Calculated properties

LDA gives the (001) facet of monoclinic InGa₂AlSe₆ in C2/c, #15 (13.0-Å-thick slab) (remark: doubtful: it includes the strain energy of another functional's geometry) a surface energy of 0.44 J/m². PBEsol gives a (11-20) film of Ta4SnC2P (about 8 Å thick (on the ordered crystal's own axes), with Al for the outermost Sn) a work function of 4.16 eV. PBEsol predicts that the (001) facet of tetragonal Ti₄VN₄ in I4/m, #87 (6.3-Å-thick slab) has a density of states within about 0.2 eV of the Fermi level of 0.582 states/eV per atom, a spin polarisation near the Fermi level of 10.18 % and a largest spin moment on one atom of 0.638 μB. r2SCAN predicts that Co substituting for Sn in Ti2Sn in P63/mmc (1 in 12) has a density of states within about 0.4 eV of the Fermi level of 0.922 states/eV per atom. r2SCAN+SOC predicts that the (100) facet of monoclinic RuRh₂Pt₆ in C2/m, #12 (8.2-Å-thick slab) has a density of states within about 0.2 eV of the Fermi level of 1.615 states/eV per atom. HSE06 predicts that Na substituting for Ta in Ta2GaC MAX phase in P63/mmc (1 in 16) has a substitution energy of 2.84 eV. PET-OMat-S (machine-learned potential) gives a neutral Co interstitial in SrCo2Ga3 in Cmcm (24-atom cell, from the pure elements) a formation energy of 2.13 eV. PET-OMat-S (machine-learned potential) predicts that monoclinic Sn₂Ge₂STe₃ in Cm, #8 has a volume of 28.9 Å³ per atom. PBEsol gives tetragonal MgNb₂Rh₃ in P4/mmm, #123 a bulk modulus of 180 GPa. r2SCAN-L gives a niobium dopant on a palladium site (NbPd) in trigonal Pd₂In₃ in P3̄m1, #164 (with 8.33% niobium) a density of states within about 0.4 eV of the Fermi level of 0.386 states/eV per atom. HSE06 predicts that the (010) surface of Ru2Si in Pnma (6.0 Å film) has a calculated band gap of 0.00 eV. HSEsol predicts that the (010) facet of orthorhombic LiAlSe₂ in Pna2₁, #33 (8.3-Å-thick slab) has an electron affinity of 3.02 eV. HSE06 gives the (101) surface of SrNi4Ga2 in I4/mcm (5.2 Å film) a density of states within about 0.2 eV of the Fermi level of 0.450 states/eV per atom. PBEsol predicts that the (010) facet of orthorhombic MgCd₂SSe₂ in Cmc2₁, #36 (10.9-Å-thick slab) has an ionization potential of 5.96 eV. r2SCAN gives monoclinic Pb₇S₃Se₃Te in Cm, #8 a lattice constant a of 7.519 Å, a lattice constant b of 4.343 Å and a lattice constant c of 24.94 Å. r2SCAN predicts that a neutral calcium-on-indium antisite (CaIn) in orthorhombic Ca₅InGa₂ in Fmmm, #69 (supercell of 32 atoms) has a density of states within about 0.4 eV of the Fermi level of 0.775 states/eV per atom. r2SCAN gives a sheet of Sb2S3 an electron affinity of 3.98 eV. r2SCAN gives a lutetium dopant on an indium site (LuIn) in B2 PdIn (on 1 of 16 sublattice sites) a density of states within about 0.4 eV of the Fermi level of 0.327 states/eV per atom. MGGAC predicts that Hf5SnSb2 in I4/mcm has a calculated band gap of 0.00 eV. rev-vdW-DF2 gives a (101) surface slab of YAuBi₂ (~8 Å slab cut parallel to {112} of the tetragonal parent structure, with Sb occupying the outermost Bi sites) a density of states within about 0.2 eV of the Fermi level of 0.473 states/eV per atom. HSE06 predicts that the neutral sulfur vacancy (VS) (3-fold site) in rhombohedral Rh₃S₈ in R3̄, #148 (supercell of 33 atoms) has a density of states within about 0.4 eV of the Fermi level of 0.193 states/eV per atom. PBEsol gives tetragonal BaLaO in P4/nmm, #129 a lattice constant a of 4.189 Å and a lattice constant c of 12.51 Å. r2SCAN predicts that Ti substituting for Y in YCoSi in P4/nmm (1 in 8) has a substitution energy of 0.61 eV. r2SCAN gives the (110) facet of monoclinic Rb₂TaF₂Br₄ in C2/m, #12 (17.8-Å-thick slab) a density of states within about 0.2 eV of the Fermi level of 0.515 states/eV per atom.